First-principles data

(2×1)-reconstructed Ge(100) surface with each dimer atom capped by a single H, etch step (*Ge)GeBr3 → *GeBr + GeBr2(g) (GeBr2 leaving; once the site has reacted with 2 HBr), simulation cell of 1.28 nm² by RPBE//r2SCAN+rVV10 (remark: r2SCAN+rVV10 missed its lab check on desorption; may include the relief of strain in an etched pit) -> net energy change of the reaction ending in isolated products -0.15 eV
the reaction SiH4* → SiH3* + H* on Ni/Si-terminated NiSi(111) precovered with 1.7 CH2CHCH2 per nm², 1.16 nm² cell by RPBE//rev-vdW-DF2 (remark: not checked against measurements; it may split as it lands) -> ΔrE for separately adsorbed species -1.29 eV
Si0.5Ge0.5(100)-(2×1) surface, each dimer atom capped by one H, etch step F2(g) → 2 F (together on the site's own Si), with the surface's Ge-Si and Si-H parted, and Ge-H formed (the first reaction of F2 near the Si-Ge dimer bond of (*Ge)2(*GeH)SiH), near the site: one Ge atom starts bonded to H at 1.54, Si at 2.40, Si at 2.41, Si at 2.44 Å, 1.22 nm² cell by HSE06-D3(BJ)//r2SCAN+rVV10 (remark: not checked against measurements; one random arrangement of the alloy; other bonds change too) -> reaction energy from the separated reactants to the product -7.15 eV
MgF2(110) facet, ligand transfer F* + AlCl2(CH3) → Cl* + AlFCl(CH3), which hands Cl to a top Mg atom (originally bonded to 5 F), surface area of 1.58 nm² per cell by HSE06-D3(BJ)//r2SCAN+rVV10 (remark: not checked against measurements; the ligand ends on another atom) -> energy of the separated products relative to the most strongly bound state found 2.50 eV
Ru(10-10) whose terrace holds 1.1 O atoms per nm², etch step *Ru + *O → RuO(g) (the Ru is an adatom, and takes O from the terrace), surface area of 0.92 nm² per cell by r2SCAN+rVV10 (remark: not checked against measurements; a structure isn't fully relaxed; its electronic state is in doubt; r2SCAN+rVV10's magnetism here may be an artefact) -> reaction energy with the products still adsorbed 0.02 eV
reaction Mo(N(CH3)2)2* + H* → Mo(N(CH3)2)* + HN(CH3)2* on Mo/Si-terminated tetragonal MoSi2(110) by optB88-vdW//rev-vdW-DF2 (remark: this method puts whole depositions too far uphill) -> ΔrE for separately adsorbed species 0.65 eV
otherwise clean AlAs(110) surface, reaction In(CH3)2* → InCH3* + CH3* (decomposition of an adsorbed fragment; the group's CH3 moves to a surface Al atom that is three or more bonds from its site, and its In atom bonds to a surface As atom that is two bonds from its site) at two bonded surface atoms (Al-CH3 and As-In(CH3)2), A = 1.36 nm² per surface cell by ωB97M-V//r2SCAN+rVV10 (remark: not checked against measurements) -> reaction energy, E(products) − E(reactants) 0.21 eV, reaction energy for forming the product at the most favorable site found -0.26 eV
the reaction Ta(CH3)* → Ta(CH2)* + H* on N-terminated ε-TaN(10-11) by RPBE//rev-vdW-DF2 (remark: this method puts whole depositions too far uphill) -> ΔrE for separately adsorbed species -0.22 eV
reaction Ni(tmeda)Cl* + Al(CH3)3Cl* → Ni(tmeda)(CH3)Cl* + Al(CH3)2Cl* on Al-terminated Ni2Al3(10-11), tmeda: tetramethylethylenediamine by r2SCAN+rVV10//rev-vdW-DF2 (remark: this method puts whole depositions too far uphill; a bond is so stretched that an adsorbate may be little more than its pieces) -> ΔrE for separately adsorbed species 0.02 eV
bond-breaking step HCHO* → CH2* + oxygen adatom on molybdenum (110) with a preadsorbed N(CH3)2 density of 4.5 nm⁻², in-plane cell area 1.12 nm² by r2SCAN+rVV10//rev-vdW-DF2 (remark: not checked against measurements; the layer rearranges into a higher form than its reference, and a lower one may exist) -> ΔrE for separately adsorbed species -1.82 eV
MoP(PF3)3* → Mo(PF3)3* + P* on the Mo/N-terminated β-Mo2N(001) surface by r2SCAN+rVV10//rev-vdW-DF2 (remark: this method puts whole depositions too far uphill) -> ΔrE for separately adsorbed species 0.11 eV
dissociation of SiClI* into SiI* and Cl* on the Si-terminated HfSi(210) surface (lattice parameters b < c < a) by rev-vdW-DF2 (remark: not checked against measurements) -> ΔrE for separately adsorbed species -0.24 eV
CHCHCCHCH* → CHCHCCHC* + H* on η2-CuAl(001) (Al/Cu-terminated, axis convention b < c < a) by optB88-vdW//rev-vdW-DF2 (remark: not checked against measurements) -> ΔrE for separately adsorbed species 1.03 eV
elementary step BH3* → BH2* + H* on the Rh(111) surface precovered by 2.5 Me-amd nm⁻², 1.57 nm² cell, Me-amd: N,N'-dimethylacetamidinate by r2SCAN+rVV10//rev-vdW-DF2 (remark: not checked against measurements; the slab's lower magnetic state isn't used) -> ΔrE for separately adsorbed species -0.13 eV
the reaction SiFN(CH3)2* → N(CH3)2* + SiF* on Si-terminated ZrSi2(021) (axes c < a < b) by r2SCAN+rVV10//rev-vdW-DF2 (remark: not checked against measurements) -> ΔrE for separately adsorbed species -0.72 eV
Si(100)-(2×1), with one I on each dimer atom, etch step (*Si)2(*SiI)SiI → the surface without it + SiI2(g) (SiI2 leaving, with its neighbour's I), 1.18 nm² cell by r2SCAN+rVV10 (remark: not checked against measurements; for the first to leave a perfect terrace; includes the strain of a crowded layer; the product is barely a minimum) -> reaction energy with the products still adsorbed 4.37 eV
the reaction PtI* → Pt* + I* on Pt(111) by optB88-vdW//rev-vdW-DF2 (remark: this method puts whole depositions too far uphill) -> ΔrE for separately adsorbed species 0.18 eV
hydroxylated α-Al2O3(0001) slab carrying 15.3 bridging OH groups per square nanometre, reaction O-H* + O-Zn(OH)* → (O)2Zn* + H2O (condensation; following O-H* + ZnMe2 → O-ZnMe* + CH4 and then O-ZnMe* + H2O → O-Zn(OH)* + CH4; the grafted Zn is bonded to one O and two OH of the surface), in-plane supercell area of 1.37 nm² by rev-vdW-DF2//r2SCAN+rVV10 (remark: not checked against measurements) -> E(separated products) − E(initial state) 2.12 eV, reaction energy at the most stable site found, to the separated products 1.09 eV, surface reaction energy before desorption of the gaseous product 0.90 eV, volatile by-product desorption energy 1.22 eV
step H2O* → OH* + H* on hfac-precovered Ir(111) (1.9 hfac/nm²), 1.61 nm² cell, hfac: hexafluoroacetylacetonate by RPBE//rev-vdW-DF2 (remark: not checked against measurements; the layer rearranges into a higher form than its reference, and a lower one may exist) -> ΔrE for separately adsorbed species 0.50 eV
porous OSG (SiCOH) with CH3/Si = 2/3 (Si27C18O45H54 cell), reaction Si-O + CH3OH → Si-OCH3 + H-O of one molecule with one Si-O bond, one site selected for low final-state energy, d(Si–O) = 1.63 Å, ∠Si–O–Si = 138°, attacked Si with 3 O and 1 C neighbors, leaving O with 2 Si by rev-vdW-DF2 on r2SCAN+rVV10 geometries (remark: the same calculation in r2SCAN+rVV10 missed its lab check on reaction energies; the glass is a bond-switching model) -> ΔE_rxn (vs. free molecule + empty glass, negative = favourable) -0.45 eV
surface reaction TiF4* + SiI3* ⟶ TiF3* + SiFI3* on the Si/Ti-terminated Ti5Si3(0001) slab by rev-vdW-DF2 (remark: this method puts whole depositions too far uphill; the program warned about an electronic state) -> ΔrE for separately adsorbed species 1.78 eV
decomposition of adsorbed SiCl3N(C(CH3)(NCH3))(CH3) to adsorbed SiCl2N(C(CH3)(NCH3))(CH3) and adsorbed Cl over the Co/Si-terminated (110) surface of CoSi2 by r2SCAN+rVV10//rev-vdW-DF2 (remark: not checked against measurements; a lower, chelated state may have been missed) -> ΔrE for separately adsorbed species -1.85 eV
bare Re(0001), reaction WF6 → WF5* + F* (dissociative adsorption), 1.05 nm² cell by RPBE//r2SCAN+rVV10 (remark: not checked against measurements) -> reaction energy relative to the separated reactants 0.38 eV, reaction energy for the lowest-energy site found, from separated reactants to product 0.38 eV
RuO3(OH)* fragmentation step giving RuO3* + OH* on a RuAl(110) slab with an Al/Ru mixed termination by rev-vdW-DF2 (remark: this method puts whole depositions too far uphill) -> ΔrE for separately adsorbed species -0.18 eV